Task: estimate the r2SCAN result for Ba2SnTiO6 (P4/mmm) (-0.8% biaxial strain in the (001) plane).
Answer: volume 13.3 Å³ per atom

Measurements on unstrained Cu2O (Pn-3m) find a band gap of 2.17 eV (0 K, direct).
Task: estimate the HSE06+D3(BJ) result for cubic Cu<sub>2</sub>O (Pn-3m) (+1.5% (001) biaxial strain).
Answer: calculated lowest direct bandgap 1.967 eV

Task: estimate the PBE result for cubic CdAg<sub>2</sub>Sc (Fm-3m).
Answer: volume 19.5 Å³ per atom

Q: What does LDA give for rhombohedral BiSb<sub>3</sub>Se<sub>2</sub>Te<sub>4</sub> (R3m) (-3% (0001) biaxial strain)?
A: The volume is 29.1 Å³ per atom.